We ran r2SCAN on Mo at the Ti position (Mo_{Ti}) in perovskite calcium titanate [#62] (12.5% Mo) and found that its lattice constant a is 5.466 Å, its length of lattice vector b is 7.647 Å, its c is 5.374 Å, its mean dopant–neighbour distance over the 6 closest atoms is 1.987 Å and its relative change in volume per atom is 0.818 %.

We ran PBEsol+D3(BJ) on the (010) surface of MgCd4Se2Te3 [Cm] (6.7 Å film) and found that its electron affinity χ is 3.6 eV.

We ran r2SCAN+SOC on the (110) facet of intermetallic CrFe2Al [#123] (3.9 Å film) (remark: doubtful) and found that its electron work function is 4.7 eV.

When the (100) facet of KNaCdSnS4 [#82] (10.5 Å film) is calculated with r2SCAN, the electron affinity χ is 3.9 eV.

When C at the Se position (C_{Se}) (3-fold site) in rhombohedral bismuth selenide [#166] (8.33% C) is calculated with mBEEF (remark: doubtful: the moment doesn't fit the electron count, so bands are partly filled on this k-mesh), the M_tot per cell is 1.335 Bohr magnetons and the maximum spin magnetic moment on a single atom is 0.461 Bohr magnetons.

When In at the Sn position (In_{Sn}) in intermetallic Pd5Sn2 [#15] (1 in 8) is calculated with r2SCAN, the ΔE_sub is 0.0 eV.

When a neutral Pt vacancy in YPt2Al [R-3m] (32-atom cell, from the pure elements) is calculated with MACE-MPA-0 (machine-learned potential), the E_f is 1.5 eV.

When a (11-20)-oriented film of Rb3HCl2 (about 9 Å thick ({110} on the underlying cubic axes), with K for the outermost Rb) is calculated with r2SCAN, the E_vac − E_VBM is 4.0 eV.